DFT results

When the transition state of the gas-phase silylation Mo(CH2CHCH2)Cp(CO)2 + Si2Cl6 → Mo(SiCl3)Cp(CO)2 + SiCl3CH2CHCH2 (on the singlet potential energy surface) is calculated with ωB97X-D3(BJ), the Mo-C distance (breaking bond) is 2.18 Å, the Mo-C Mayer bond order (breaking bond) is 1.57, the Si-Si distance (breaking bond) is 3.28 Å, the Si-Si Mayer bond order (breaking bond) is 0.24, the Mo-Si distance (forming bond) is 4.21 Å and the Mo-Si Mayer bond order (forming bond) is 0.00. We ran PBEsol on HSE06 geometries on C on O's site next to Zr on Si's site in α-quartz SiO2 [P3221] (charge +1, spin 1/2, about C1 symmetry, nucleus: C with 1 O at 1.35 Å, 1 Si at 1.82 Å and 1 Zr at 2.13 Å, part of the defect and with the most spin) (remark: a lower, rearranged state exists) and found that its isotropic ¹³C hyperfine coupling a is 46.9 MHz, its axial ¹³C hyperfine coupling b (A∥ = a + 2b) is 48.8 MHz and its net spin on the atom (in its Voronoi cell) is 0.571 electrons. We ran optB86b-vdW on a WSe₂ multilayer of 6 layers stacked AbA CaC AbA BcB CaC AbA (anion positions in capital letters, lowest atomic plane first) (remark: not checked against measurements; sensitive to the choice of valence shells) and found that its interlayer binding energy (per interface) is 24.85 meV/Å². When the Mg-H pair (Mg_B–Hᵢ) in zinc-blende boron nitride (charge -1, spin 1/2, about C3v symmetry, nucleus: N with 4 B at 1.56 to 1.59 Å, 3.14 Å from the atom with the most spin, mean of 3 alike) is calculated with r2SCAN on HSE06 geometries (remark: this charge is never the stable one; in a test radical the isotropic part was over 25% off the all-electron value), the isotropic ¹⁴N hyperfine coupling a is 6.91 MHz and the axial ¹⁴N hyperfine coupling b (A∥ = a + 2b) is 0.21 MHz. When the reaction Zr-O + H2S → Zr-SH + H-O of one molecule with one Zr-O bond in ZrO₂ glass (one representative bond, d(Zr–O) = 2.13 Å, forming ∠Zr–O–Zr = 123° and 127°, attacked Zr bound to 7 O, leaving O to 3 Zr) is calculated with PBE0-D3(BJ) on r2SCAN+rVV10 geometries (remark: the same calculation in r2SCAN+rVV10 missed its lab check on reaction energies; a learned potential made the glass; other bonds change too; the search is unsure in glasses with a metal; the molecule splits at another bond first; the attacked bond doesn't fully break), the reaction energy (from the free gas and the empty glass, negative if favourable) is 0.60 eV. We ran optB88-vdW//rev-vdW-DF2 on HCOOH adsorbed on a (321) molybdenum surface already carrying 1.8 acetylacetonate groups per square nanometer (1.67 nm² cell, acac: acetylacetonate) (remark: the same calculation in rev-vdW-DF2 missed its lab check on clean surfaces; the layer has a lower arrangement that the search missed) and found that its adsorption energy (negative if bound) is -1.78 eV. We ran r2SCAN ΔSCF on an O atom (of a hydroxyl; neighbours Ga at 1.93 Å (which has 6 O), In at 2.08 Å (5 O); H at 1.011 Å; 1.01 Å from the defect) at an O vacancy holding two H (charge +2; as one H on metal and a hydroxyl; the missing O was bonded to 2 In and 2 Ga; nearest metals Ga at 1.8 Å, Ga at 1.9 Å, In at 2.7 Å, In at 3.2 Å and Ga at 3.5 Å) in amorphous In-Ga oxide (In:Ga = 2:1) (remark: a learned potential made the glass; includes a lasting rearrangement of the glass; without the cell's charged background, about 0.2 eV higher per unit of positive charge) and found that its core-level O 1s binding-energy shift (relative to its element's mean in the defect-free film) is 1.31 eV. When the reaction Al(C2H5)2(Cp)* → Al(C2H5)2* + (Cp)* on Al-terminated θ-CuAl2(001) is calculated with harmonic transition-state theory on rev-vdW-DF2 (remark: this method missed its lab check on barriers; an adsorbate's ring lies on the surface, and has nearly left its metal), the log10 of the forward rate constant in s⁻¹ (200 °C) is 10.7, the log10 of the forward rate constant in s⁻¹ (300 °C) is 11.1 and the log10 of the forward rate constant in s⁻¹ (400 °C) is 11.5.